Simulation summary

LAK on r²SCAN geometries predicts that an In atom (with a share of the trapped electrons; neighbours O at 2.09, 2.11, 2.40 and 2.40 Å; nearest metal In at 2.80 Å; 2.63 Å from the defect) at interstitial H (charge -1; as a hydroxyl; nearest metals In at 2.5 Å, In at 2.5 Å, In at 2.6 Å, In at 2.8 Å and Ga at 3.0 Å) in In-Ga-O in the amorphous phase (In:Ga at. ratio 1:1) (remark: such values missed their lab check, which had only other elements; a learned potential made the glass; metals trap two of the electrons, and in HSE06 such forms are almost never as stable as charge +1; includes a lasting rearrangement of the glass) has a ¹¹⁵In C_Q of 364 MHz and an electric field gradient asymmetry parameter of 0.86. r²SCAN+rVV10 gives a short-circuited TiN(111)/Al₀.₆₇Sc₀.₃₃N(0001)/TiN(111) capacitor with a wurtzite film and Ti-terminated electrodes (8 cation planes thick, ordered alloy with zigzag chains of the rarer cation, rock-salt TiN strained to fit the film, single domain, with In in place of all the outermost cations at its top interface, polarized toward the top interface) (remark: not checked against measurements; the electrode is strained by up to 5.6%; an interface reacted) a normal component of the zero-field polarization for the geometry of the film's central layers, measured from the centrosymmetric layered hexagonal structure of 108.2 μC/cm2, an electric displacement field at the center of the film of 110.1 μC/cm2 and an out-of-plane lattice strain in the center of the film relative to bulk under the same in-plane strain of 0.4 %. LAK on r²SCAN geometries predicts that an O atom (bonded to 4 In; 2.88 Å from the defect) at interstitial H (charge +1; as a hydroxyl; nearest metals Ga at 2.6 Å, In at 2.7 Å, In at 2.8 Å, In at 2.9 Å and Zn at 3.3 Å) in amorphous In-Ga-Zn-O (In:Ga:Zn = 5:1:6) (remark: such values missed their lab check; a learned potential made the glass) has a ¹⁷O C_Q of 2.03 MHz. r²SCAN+rVV10 predicts that wurtzite Al₀.₆₇Sc₀.₃₃N co-doped with Ca (2.08% of cation sites) and Si (2.08% of cation sites) (stress-free, one quasi-random Al30Sc16SiCaN48 cell, uniform polarization reversal through the layered hexagonal structure) (remark: not checked against measurements) has a barrier height for polarization switching of 92.3 meV per formula unit, a ΔE between final and initial polarization states, E_final − E_initial, with dopants kept on their original sites of 10.2 meV per formula unit and a spontaneous polarization P_s (half the switched charge along c) of 110.4 μC/cm2. HISS gives O vacancy with added H near the amorphous HfO₂/amorphous Al₂O₃ interface (0.1 Å into the amorphous Al2O3 from interface 1) (remark: one site in one model; a lower structure may be missing; the passivant doesn't stay bonded at the defect; its depth differs with its charge; not checked against measurements) a passivation reaction energy at the midgap Fermi level of amorphous HfO₂, chemical potential set by H₂ molecules (negative if exothermic) of -0.74 eV. HSE06 on r²SCAN geometries predicts that an In atom (with a share of the trapped electrons; neighbours O at 2.10, 2.13, 2.15 and 2.26 Å; nearest metal In at 2.67 Å; 4.56 Å from the defect) at interstitial H (charge -1; as a hydroxyl; nearest metals In at 2.6 Å, Zn at 2.6 Å, In at 2.6 Å, In at 2.9 Å and Zn at 2.9 Å) in In-Zn-O in the amorphous phase (In:Zn at. ratio 1:1) (remark: such values missed their lab check, which had only other elements; a learned potential made the glass; metals trap two of the electrons, and in HSE06 such forms are almost never as stable as charge +1; includes a lasting rearrangement of the glass; the sign means little, as η is near 1) has a ¹¹⁵In C_Q of 199 MHz and an electric field gradient asymmetry parameter of 0.88. r²SCAN gives an additional F atom in a-W₃₆Si₁₄N₅₀ (in one cell, at the highest saddle of the easiest endless path, with nearby atoms W 2.11, N 2.20, N 2.25, W 2.29, N 2.30, W 2.48 Å away) (remark: a learned potential made the glass) an imaginary vibrational wavenumber of the fluorine atom in a frozen host matrix, lowest of three modes of 178 cm^-1, a rigid-host ν_vib(F) for the middle of the three modes of 423 cm^-1 and a highest of the three F vibrational frequencies with host atoms fixed of 475 cm^-1. optB88-vdW//rev-vdW-DF2 gives SiH3CH3 adsorbed on Si-terminated PtSi(011) (axes b < a < c) precovered with 3.8 CH3 per nm² (1.58 nm² cell) (remark: the same calculation in rev-vdW-DF2 missed its lab check on clean surfaces) an E_ads (negative if bound) of -0.43 eV and a ΔE_ads relative to the clean surface (positive = weaker adsorption) of -0.04 eV. BEEF-vdW on rev-vdW-DF2 geometries gives an ordered monolayer of the carboxylic acid C5H10O2 (R-COOH → RCOO* + ½ H2, R = butyl) on unmodified ZrN (100) surface (remark: this kind of calculation missed its lab check) a surface coverage that minimizes the energy per molecule (out of 3.18, 3.82 and 4.77) of 3.82 molecules/nm². RPBE//rev-vdW-DF2 predicts that the elementary step Al(CH₃CH(CH₂)CH₃)2(CH₂CHCH₂)* → Al(CH₃CH(CH₂)CH₃)2* + CH₂CHCH₂* on the Al-terminated NiAl(100) surface (remark: this method puts whole depositions too far uphill) has a reaction energy with each species adsorbed separately of -0.85 eV. r²SCAN + Landauer transport predicts that Ni replacing Sc at the Σ = 3 (112)[11̄0] symmetrical tilt grain boundary in Cu3Au-type Al₃Sc (0.61 solute atoms per nm²) (remark: this method missed its lab check on pure metals' clean boundaries; may not be converged) has a ΔRA relative to the clean boundary of 0.12 fΩ m², a specific resistance of 1.90 fΩ m², an electron reflection coefficient R (mean) of 51.6 % and a Landauer–Büttiker conductance per unit area of 0.2718 ×10¹⁵ S/m². r²SCAN on HSE06 geometries predicts that As on Si's site next to Mg on Si's site in 4H-SiC (P63mc) (4H polytype, charge 0, spin 1/2, on the quasi-cubic site of Si and the quasi-cubic site of Si, about C1 symmetry, nucleus: Si with 4 C at 1.87 to 1.89 Å, 1.87 Å from the atom with the most spin) has an integrated spin magnetization in the atom's Voronoi volume of 0.003 electrons. harmonic transition-state theory on RPBE//rev-vdW-DF2 predicts that the reaction Rh(CH2CHCHCH2)(Cp)* → Rh(Cp)* + CH2CHCHCH2* on Rh(100) (remark: an adsorbate's ring lies on the surface, and has nearly left its metal; it probably has a faster way to split) has a log10(k_1/s⁻¹), forward step, T = 200 °C of 6.6, a log10(k_1/s⁻¹), forward step, T = 300 °C of 7.7 and a log10(k_1/s⁻¹), forward step, T = 400 °C of 8.5. LDA gives (Si, Sn) co-doped monoclinic ZrO₂ (P21/c) with 3.12% Si and 3.12% Sn on the cation sites (stress-free, one quasi-random Zr30SiSnO64 cell) (remark: not checked against measurements) a calculated electronic band gap (counting any defect levels) of 3.46 eV. r²SCAN predicts that interphase-boundary diffusion of N along the coincidence-matched Cu(111)/Ti(0001) interface (matched at 4:3 surface cells, rotated by 30°, Ti strained by -0.6% and -0.6%) (remark: this method missed its lab check; an idealized interface; metastable, as the host can rebuild around the defect; the defect probably lies lower away from the interface) has an E_segr vs the solute in its ground-state site in bulk Cu (<0 = bound) of -3.77 eV. HSE06 (partly with r²SCAN force constants) + T-matrix predicts that interstitial C in wurtzite AlN (P63mc) (charge -2) (remark: not checked against measurements; the defect's scattering is probably a little low; a charged defect's resonance can depend on the cell's size; from a small supercell, whose images affect the defect strongly) has a frequency of the lowest phonon-scattering resonance, sharp or broad, determined from scattering phase shifts of 5.7 THz. r²SCAN gives an In atom (with a share of the trapped electrons; neighbours O at 2.16, 2.18, 2.22, 2.33 and 2.50 Å; nearest metal In at 2.90 Å; 1.94 Å from the defect) at an O vacancy (charge 0; the missing O was bonded to 3 In; nearest metals In at 1.9 Å, In at 1.9 Å, In at 2.5 Å, In at 3.0 Å and Ga at 3.4 Å) in amorphous In-Ga-Zn-O (In:Ga:Zn = 3:2:1) (remark: not checked against measurements; a learned potential made the glass; with the core hole its sign may differ) an In 1s binding energy shift in the initial-state approximation, relative to the In mean in the pristine film of 0.24 eV and an In 1s binding energy shift in the initial-state approximation, relative to the same atom without the defect of 0.40 eV. PBEsol ΔSCF on r²SCAN+rVV10 geometries gives an N atom (bonded to 2 C and Si) of intact adsorbed SiH2(NMe2)2 on bare (110)-oriented molybdenum surface (coverage 0.89 per nm²) (remark: its lab check passed, but had no case like this) a N 1s core-level binding energy relative to E_F (calibrated against one experimental peak) of 398.52 eV. ωB97M-V/C-PCM//B3LYP-D4 predicts that the aqueous cleavage of the Ge-O bond of Ge(GeH3)3-OGeH3 (a cluster model of germanium's native oxide) by acid hydrolysis with H3O⁺ (3 further explicit waters, etchant at 1 mol/L, associative path) (remark: this method missed its lab check; no saddle was found, so a constrained structure stands in for it) has a first transition-state free energy referenced to the reactants at infinite separation (germanium–oxygen bond formation, 25 °C) of 50.2 kJ mol⁻¹. HSE06 on r²SCAN geometries predicts that an O atom (bonded to 1 In and 3 Zn; 2.71 Å from the defect) at an O vacancy with one H 2.2 Å away (charge -1; as H on metal; the missing O was bonded to 1 Ga and 2 Zn; the metals nearest to the vacant site are Zn at 1.6 Å, Ga at 1.7 Å, Zn at 1.7 Å, Zn at 2.7 Å and Zn at 3.3 Å) in amorphous InGaZnO₄ (a-InGaZnO₄) (remark: such values missed their lab check; a learned potential made the glass; it may ionize in a larger cell; metals trap two of the electrons, and in HSE06 such forms are almost never as stable as charge +1; the sign means little, as η is near 1) has a ¹⁷O C_Q of -2.09 MHz. RPBE//r²SCAN+rVV10 gives the reaction Hf* + CO(g) → Hf(CO)* at a top Hf atom (originally bonded to 6 F; already out on the surface, 6.3 Å from its lattice site) on fluorinated monoclinic HfO2(-111), with 18.3 F per nm² (in a rebuilt form of the surface, 1.31 nm² cell) (remark: not checked against measurements; a state may be metastable; the surface has many rebuilt forms, and lower ones may exist; the surface is metastable, as it has a lower form) a ΔE_rxn for the ligand-uptake step of 0.35 eV. DD-RSH-CAM gives a cobalt interstitial (Coᵢ) in ferroelectric orthorhombic ZrO₂ (remark: a lower state may be missing; a charge may not be stable; a further charge may be stable; this method missed its lab check) a lowest stable charge state of -3 e. rev-vdW-DF2//r²SCAN+rVV10 predicts that the reaction N-Ta(NMe2)4* + NH3 + NH3 → N-Ta(NH2)(NMe2)3* + HNMe2 + NH3 (co-reactant's ligand exchange; following N-H* + Ta(NMe2)5 → N-Ta(NMe2)4* + HNMe2; the grafted Ta is bonded to one NH of the surface) on β-Si3N4(0001) with 6.0 NH2 and 6.0 NH per nm² (1.50 nm² cell) (remark: not checked against measurements) has a coadsorption energy of the two molecules before reaction (negative when bound) of -0.42 eV, a reaction energy after byproduct desorption, relative to the separated reactants of -0.01 eV, a reaction energy from separated reactants to separated products at the most favorable site found of -0.15 eV, an E(adsorbed products before desorption) − E(separated reactants) of -0.58 eV and an E_des, both gas-phase products of 0.57 eV. GGA-PBEsol gives an indium interstitial (Inᵢ) in zinc-blende GaP (in the lowest form on its migration path) (remark: a rival form or path lies close; not checked against measurements) a ΔV_rel (q = +1, E_F = E_V) of 30.3 Å3 and a relaxation volume for q = +1, E_F at the CBM of 27.0 Å3. r²SCAN gives an O atom (bonded to 3 In and 1 Ga; 3.78 Å from the defect) at an O vacancy holding one H (charge -1; as H on metal; the missing O was bonded to 3 In and 1 Ga; nearest metals In at 1.9 Å, In at 2.0 Å, Ga at 2.1 Å, In at 2.7 Å and Ga at 3.7 Å) in In-Ga-O in the amorphous phase (In:Ga at. ratio 3:1) (remark: such values missed their lab check; a learned potential made the glass; it may ionize in a larger cell; metals trap two of the electrons, and in HSE06 such forms are almost never as stable as charge +1) a ¹⁷O C_Q of -2.07 MHz and an electric field gradient asymmetry parameter of 0.08. r²SCAN gives an O atom (bonded to 1 Ga and 3 Zn; 2.87 Å from the defect) at an O vacancy holding two H (charge 0; as two H on metals; the missing O was bonded to 1 Ga and 3 Zn; nearest metals Ga at 1.8 Å, Zn at 2.1 Å, Zn at 2.2 Å, Zn at 3.1 Å and Zn at 3.2 Å) in Ga-Zn-O in the amorphous phase (Ga:Zn at. ratio 1:2) (remark: such values missed their lab check; a learned potential made the glass; includes a lasting rearrangement of the glass) a ¹⁷O C_Q of -2.97 MHz and an electric field gradient asymmetry parameter of 0.82. ωB97X-D3(BJ) gives the transition state for gas-phase ligand exchange between InH₂Cl and SiH₄ to give InH₃ and SiH₃Cl (singlet path) a d(Si–Cl) of the forming bond of 2.35 Å and a MBO of the forming Si–Cl bond of 0.66. HSE predicts that a calcium–vacancy defect pair (CaAl–VAl) in θ-Al₂O₃ (in the lowest form on its migration path) (remark: depends on the cell's size; a rival form or path lies close; not checked against measurements) has a ΔV_rel (q = -4, E_F = E_V) of 13.0 Å3 and a relaxation volume for q = -4, E_F at the CBM of -16.1 Å3. rev-vdW-DF2//r²SCAN+rVV10 gives the reaction Y(OCH3)* + F* + Si(CH3)3(OCH3)(g) → Y(OCH3)2* + SiF(CH3)3(g) at a top Y atom (originally bonded to 8 F) on YF3(010) (1.66 nm² cell) (remark: not checked against measurements) a ΔE_rxn for the ligand-uptake step of -0.01 eV. binary-encounter-Bethe (BEB) theory on G0W0 levels//ωB97X-D3(BJ) gives gaseous In(NEtMe)3 (name: tris(ethylmethylamido)indium) (remark: not checked against measurements) a Maxwellian-averaged ionization rate coefficient at an electron temperature of 2 eV of 1.7e-15 m³/s, a Maxwellian-averaged ionization rate coefficient at an electron temperature of 3 eV of 1e-14 m³/s, a Maxwellian-averaged ionization rate coefficient at an electron temperature of 5 eV of 5.9e-14 m³/s and a Maxwellian-averaged ionization rate coefficient at an electron temperature of 10 eV of 2.9e-13 m³/s. r²SCAN+rVV10 in VASP gives SiH3(NMe2) adsorbed on α-cristobalite SiO2(101) with 4.9 OCH3 per nm² (coverage 0.61 per nm², intact) (remark: not checked against measurements; at best metastable, as a reacted form is lower in r2SCAN+rVV10) an adsorption energy E_ads (negative = exothermic) of -0.44 eV. r²SCAN ΔSCF on r²SCAN+rVV10 geometries gives an N atom (in H3N2; bonded to H and N, and to 2 Ag of the surface) of the adsorbed product of the step N2H4 → NHNH2* + H* (N2H4 dissociates at a bond to H) on bare (111)-oriented silver surface (coverage 0.87 per nm²) (remark: the product may have lower forms) a N 1s core-level binding energy relative to E_F (calibrated against one experimental peak) of 397.92 eV.